Calculated properties

Compound; Case; Theory; Remark; Result
loss of one I atom from adsorbed SiCl₃I to the surface, forming SiCl₃* and I*, on Si-terminated TaSi₂(101̄2); -; r2SCAN+rVV10//rev-vdW-DF2; "not checked against measurements; the surface itself rearranges"; reaction energy relative to isolated adsorbed species, without coadsorbate interactions -1.44 eV
OH-terminated amorphous HfO₂ (6.7 OH nm⁻²); "reaction MeSH → SMe* + H* (by S-H scission; MeSH = methanethiol), 1.19 nm² periodic slab model"; ωB97M-V//r2SCAN+rVV10; "not checked against measurements; one patch of a glass that a learned potential made; other bonds change too"; ΔE, separated reactants → adsorbed products, annealed surface -0.68 eV
OH-terminated amorphous Al₂O₃ (7.2 OH nm⁻²); "reaction O-H* + Ru(tmm)(CO)3 → O-Ru(CO)3(tmm·H)* (Ru(tmm)(CO)3 = tricarbonyl(trimethylenemethane)ruthenium) at a full inhibitor layer of bis(dimethylamino)dimethylsilane (bound by SiMe2(NMe2)2 + H* → SiC4H12N* + C2H7N; 1.8 per nm²), less one molecule per cell,, 1.11 nm² periodic slab model"; rev-vdW-DF2//r2SCAN+rVV10; "not checked against measurements; one patch of a glass that a learned potential made; the slab has a lower form"; final-state energy with products adsorbed, relative to reactants at infinite separation 0.09 eV
uncovered amorphous InGaZnO₄ surface; "etch step *In + *OH + HBr(g) → *In-Br + H2O(g) (HBr turning OH into H2O, with its Br going to In; once the site has reacted with 1 HBr), in-plane supercell area: 1.16 nm2"; rev-vdW-DF2//r2SCAN+rVV10; "not checked against measurements; one patch of a glass that a learned potential made; other bonds change too; the reference surface relaxed to a lower form"; "overall reaction energy, separated reactants to separated products -0.32 eV; energy of the adsorbed product state with respect to the separated reactants -1.49 eV; energy to desorb the gaseous product 1.18 eV"
cyclo[CCH₂CH₂CH(O)CHCH₂CH₂CH]* + O* → cyclo[CCH(O)CH₂CH₂CCHCH₂CH₂]* + OH* on Rh(111); -; RPBE//rev-vdW-DF2; not checked against measurements; reaction energy relative to isolated adsorbed species, without coadsorbate interactions -0.01 eV
the reaction Ru(PhEt)* → Ru(cyclo[C(CHCH3)CHCHCHCHCH])* + H* on Ru(0001); PhEt: ethylbenzene; r2SCAN+rVV10//rev-vdW-DF2; this method puts whole depositions too far uphill; reaction energy relative to isolated adsorbed species, without coadsorbate interactions -0.71 eV
surface reaction between MoO₂Cl₂* and SiH₃* giving MoO₂Cl* and SiH₃Cl* on molybdenum (111); -; RPBE//rev-vdW-DF2; this method puts whole depositions too far uphill; reaction energy relative to isolated adsorbed species, without coadsorbate interactions 1.18 eV
Si(001)-2×1 surface with a single subsurface Ge atom beneath the reactive site, otherwise clean; "reaction BH2* → BH* + H* (decomposition of an adsorbed fragment; the group's H moves to a surface Si atom that is three or more bonds from its site, and its B atom bonds to a surface Si atom that is two bonds from its site) at the two atoms of one dimer (Si-BH2 and Si-H), 2.36 nm² simulation cell"; RPBE//r2SCAN+rVV10; "not checked against measurements; the surface rearranged as it relaxed"; ΔE_rxn, product at the best site found -0.66 eV
elementary step *H₂O + *Cl → *HCl + *OH on the Si-terminated (011) surface of PtSi (b < a < c setting); -; optB88-vdW//rev-vdW-DF2; not checked against measurements; reaction energy relative to isolated adsorbed species, without coadsorbate interactions 0.28 eV
bare cobalt(0001); "reaction MoO2Cl2 → MoOCl2* + O* at a full inhibitor layer of acetylacetone (enol) (bound by Hacac → C5H7O2* + ½ H2; 2.7 per nm²), 1.47 nm² periodic slab model"; optB88-vdW//r2SCAN+rVV10; "not checked against measurements; the inhibitors move aside, over an unknown barrier"; final-state energy with products adsorbed, relative to reactants at infinite separation -0.87 eV
the reaction Al(N(CH3)2)Br* → Al(N(CH3)2)* + Br* on Al-terminated γ-TiAl(110); -; RPBE//rev-vdW-DF2; this method puts whole depositions too far uphill; reaction energy relative to isolated adsorbed species, without coadsorbate interactions 0.78 eV
dissociation of adsorbed cyclo[C(CH₂CH₃)(SiI₂)CHCHCHCH] into adsorbed EtCp and SiI₂ on the Si-terminated IrSi(011) surface (lattice parameters b < a < c); -; optB88-vdW//rev-vdW-DF2; not checked against measurements; reaction energy relative to isolated adsorbed species, without coadsorbate interactions 0.06 eV
the reaction CH3N* → CH2N* + H* on Si-terminated C49-TiSi2(021) (axes a < c < b); -; optB88-vdW//rev-vdW-DF2; not checked against measurements; reaction energy relative to isolated adsorbed species, without coadsorbate interactions 0.31 eV
amorphous Si₃N₄ with surface densities of 4.3 NH₂ and 4.3 NH per nm²; reaction N-H* + Ta(NtBu)(NMe2)3 → N-Ta(NHtBu)(NMe2)3* (Ta(NtBu)(NMe2)3 = (tert-butylimido)tris(dimethylamido)tantalum), 1.16 nm² periodic slab model; ωB97M-V//r2SCAN+rVV10; "not checked against measurements; its edge-sharing tetrahedra may be unusually reactive; one patch of a glass that a learned potential made; the slab has a lower form"; final-state energy with products adsorbed, relative to reactants at infinite separation -1.51 eV
clean (100)-oriented TiN surface; reaction Ru(tmm)(CO)3 → Ru(tmm)(CO)2* + CO* (Ru(tmm)(CO)3 = tricarbonyl(trimethylenemethane)ruthenium), 1.16 nm² periodic slab model; r2SCAN+rVV10; not checked against measurements; ΔE, separated reactants → adsorbed products, annealed surface -1.47 eV
reaction cyclo[C(CH2CH3)CH2CH2CH2CH]* → cyclo[C(CH2CH3)CH2CH2CHCH]* + H* on Ni/Si-terminated NiSi(010) (axes b < a < c); -; optB88-vdW//rev-vdW-DF2; not checked against measurements; reaction energy relative to isolated adsorbed species, without coadsorbate interactions 0.32 eV
the reaction CHCCHCC* → CCCHCC* + H* on Sc/Si-terminated ScSi(010) (axes c < a < b); -; RPBE//rev-vdW-DF2; not checked against measurements; reaction energy relative to isolated adsorbed species, without coadsorbate interactions 0.04 eV
cyclo[CH₂CH₂CH₂CH₂CH₂CH]* → cyclo[CH₂CH₂CH₂CH₂CHCH]* + H* on Ni(111); -; RPBE//rev-vdW-DF2; not checked against measurements; reaction energy relative to isolated adsorbed species, without coadsorbate interactions -0.11 eV
amorphous TiO2 with 4.1 OH per nm²; reaction OH* + AcOH → OAc* + H2O (AcOH = acetic acid), 1.46 nm² cell; optB88-vdW//r2SCAN+rVV10; "not checked against measurements; one patch of a glass that a learned potential made"; "final-state energy with products adsorbed, relative to reactants at infinite separation -1.16 eV; overall reaction energy, separated reactants to separated products -0.70 eV; ΔE_des (gaseous product) 0.46 eV"
dissociation of adsorbed C₂H₄ into 2 adsorbed CH₂ on the Si-terminated Mo₅Si₃(110) surface; -; rev-vdW-DF2; not checked against measurements; reaction energy relative to isolated adsorbed species, without coadsorbate interactions 0.33 eV
otherwise clean Si(001)-2×1 at ε∥ = −3.0%; "reaction SiH3* → SiH2* + H* (decomposition of an adsorbed fragment; the group's H moves to a surface Si atom that is three or more bonds from its site, and its Si atom bonds to a surface Si atom that is two bonds from its site) at the two atoms of one dimer (Si-SiH3 and Si-H), 2.22 nm² simulation cell"; RPBE//r2SCAN+rVV10; "not checked against measurements; a state with two lone dangling bonds may have a lower, spin-polarized form"; reaction energy (negative = exothermic) -0.20 eV
PH* → H* + P* on Si-terminated CoSi₂(111); -; r2SCAN+rVV10//rev-vdW-DF2; not checked against measurements; reaction energy relative to isolated adsorbed species, without coadsorbate interactions -0.09 eV
HN(CH₃)₂* → N(CH₃)₂* + H* on Si-terminated tetragonal MoSi₂(112) with 14.5 preadsorbed Si atoms/nm²; periodic surface cell of 1.24 square nanometres; optB88-vdW//rev-vdW-DF2; "not checked against measurements; the surface itself rearranges; the layer rearranges into a higher form than its reference, and a lower one may exist; the layer is metastable"; reaction energy relative to isolated adsorbed species, without coadsorbate interactions -0.69 eV
reaction AlH₃Cl* + Rh(CO)₂* → RhH(CO)₂* + AlH₂Cl* on the Al/Rh-terminated RhAl(110) surface; -; rev-vdW-DF2; this method puts whole depositions too far uphill; reaction energy relative to isolated adsorbed species, without coadsorbate interactions -0.03 eV
dissociation of Mo(NH₃)Cl₂* into MoCl₂* and NH₃* on Mo/N-terminated β-Mo₂N(001); -; RPBE//rev-vdW-DF2; "this method puts whole depositions too far uphill; the program warned about an electronic state"; reaction energy relative to isolated adsorbed species, without coadsorbate interactions 0.10 eV
the reaction SiCl2I* → SiCl2* + I* on Si-terminated NbSi2(10-12); -; optB88-vdW//rev-vdW-DF2; not checked against measurements; reaction energy relative to isolated adsorbed species, without coadsorbate interactions -0.40 eV
bare copper(111); "reaction AlMe3 → AlMe2* + Me* (AlMe3 = trimethylaluminium) at a full inhibitor layer of butanethiol (bound by BuSH → C4H9S* + ½ H2; 6.1 per nm²), less one molecule per cell,, 1.48 nm² periodic slab model"; r2SCAN+rVV10; not checked against measurements; final-state energy with products adsorbed, relative to reactants at infinite separation -0.20 eV
amorphous silicon nitride with 20 at.% incorporated H (SiN:H, simulated as Si₄₄N₆₂H₂₆); reaction Si-N + H2O → Si-OH + H-N of one molecule with one Si-N bond, mean value for 3 representative bonds; PBE0-D3(BJ) on r2SCAN+rVV10 geometries; "the same calculation in r2SCAN+rVV10 missed its lab check on reaction energies; the glass is a bond-switching model; many such bonds gave no path; at some sites the attacked bond doesn't fully break; at some sites it includes a lasting rearrangement of the glass"; overall reaction energy from the free gas molecule and guest-free glass to the product (negative if downhill) 1.18 eV
reaction Al(N(CH3)2)(hfac)* → Al(N(CH3)2)* + hfac* on Al-terminated θ-CuAl2(001); hfac: hexafluoroacetylacetonate; rev-vdW-DF2; "this method puts whole depositions too far uphill; the surface itself rearranges"; reaction energy relative to isolated adsorbed species, without coadsorbate interactions 0.30 eV
the reaction SiFI3* → SiFI2* + I* on Si-terminated Mo3Si(110); -; optB88-vdW//rev-vdW-DF2; not checked against measurements; reaction energy relative to isolated adsorbed species, without coadsorbate interactions -0.53 eV
Nb(110) + 3.3 F nm⁻² (terrace); etch step *NbF2 + *F → NbF3(g) (the Nb is an adatom, and takes F from the terrace), in-plane supercell area: 1.23 nm2; rev-vdW-DF2//r2SCAN+rVV10; not checked against measurements; E_rxn to the adsorbed product state 0.55 eV
reaction Ir(CH3C(O)CHC(CH2)O)(acac)2* → Ir(acac)2* + CH3C(O)CHC(CH2)O* on Al/Ir-terminated IrAl(110); acac: acetylacetonate; RPBE//rev-vdW-DF2; this method puts whole depositions too far uphill; reaction energy relative to isolated adsorbed species, without coadsorbate interactions -1.51 eV